DFT results

At the DFT-r2SCAN level, PbRuSr₂O₆ (space group I4/m) shows a magnetic moment per atom of 0.25 μ_B/atom.
At the optB86b-vdW level, VNbS₂Se₂ (space group P3m1) (at a pressure of 1.5 GPa) shows a magnetic moment per atom of 0.15 μ_B/atom.
According to revTPSS, Fe₁₇Sc₂C₃ (space group R3̄m) has a magnetic moment per atom of 1.50 μ_B/atom.
According to PBE+U, Ni₇FeGe₄O₁₆ (space group P1̄) has a magnetic moment per atom of 0.07 μ_B/atom.
At the PBE+D2 level, MnPSe3 (space group C2/m) (on the lattice of MnPTe3) shows a magnetic moment per atom of 0.00 μ_B/atom.
At the DFT-HSE06 level, MnCsCl₃ (space group R3̄m) (remark: not the ground state) shows a magnetic moment per atom of 1.00 μ_B/atom.
According to rev-vdW-DF2, ZrCoH₃ (space group Cmcm) (spins antiparallel between neighbouring (001) planes) has a magnetic moment per atom of 0.00 μ_B/atom.
According to DFT-PBE, γ′-Co₃Ti (remark: doubtful) has a magnetic moment per atom of 0.66 μ_B/atom.
At the HSEsol level, Al₂ScRuO₆ (space group R3) shows a magnetic moment per atom of 0.10 μ_B/atom.
At the DFT-PBEsol level, CoRu₂PtSi₄ (space group Pm) shows a magnetic moment per atom of 0.02 μ_B/atom.
According to rev-vdW-DF2, PtVS₄ (space group P2/m) has a magnetic moment per atom of 0.17 μ_B/atom.
According to DFT-r2SCAN, double perovskite MoNiBa₂O₆ (remark: not the ground state) has a magnetic moment per atom of 0.20 μ_B/atom.